Q: What does r²SCAN give for 10^20.4 cm⁻³ Ga-doped germanium grown at a temperature of 900 °C (remark: an upper limit)?
A: The log10 of the compensating charge per cm³ is 12.

Q: What does r²SCAN give for WS₂:Nb (N_Nb = 10^20.7 cm⁻³, T_growth = 800 °C, anion share = 0.7) (remark: an upper limit)?
A: The log10 of the compensating charge per cm³ is 12.